Q: What does PBE give for KCeNi₂As₂ (P-3m1, no. 164)?
A: The magnetic moment is 0.00 Bohr magnetons per atom.

Q: What does r2SCAN give for AgBiO₂ (R-3m, no. 166)?
A: The magnetic moment is 0.00 Bohr magnetons per atom.

Q: What does PBEsol give for ZnAl (P63/mmc)?
A: The magnetic moment is 0.00 Bohr magnetons per atom.

Task: estimate the r²SCAN+rVV10 result for Li₄CuCl₅ (R3m, no. 160).
Answer: magnetic moment 0.00 Bohr magnetons per atom

Task: estimate the r²SCAN+rVV10 result for Na₂VO₂N (Cmc2₁, no. 36).
Answer: magnetic moment 0.00 Bohr magnetons per atom

Q: What does rev-vdW-DF2 give for SbBO₃ (P2₁, no. 4)?
A: The magnetic moment is 0.00 Bohr magnetons per atom.

Q: What does r²SCAN+D4 give for PSCl (Ama2, no. 40)?
A: The magnetic moment is 0.00 Bohr magnetons per atom.

Q: What does r2SCAN give for Mg2Zn3Ge4P9 (C2)?
A: The magnetic moment is 0.00 Bohr magnetons per atom.

Task: estimate the HSE06 result for double perovskite Ba₂YBiO₆.
Answer: magnetic moment 0.00 Bohr magnetons per atom

Q: What does r2SCAN give for AgLuSe₂ (P2₁2₁2₁, no. 19)?
A: The magnetic moment is 0.00 Bohr magnetons per atom.

Task: estimate the PBEsol result for La₂Al₂Br (P6₃/mmc, no. 194).
Answer: magnetic moment 0.00 Bohr magnetons per atom

Task: estimate the r²SCAN+D4 result for LaSbTe₄ (P4mm, no. 99).
Answer: magnetic moment 0.00 Bohr magnetons per atom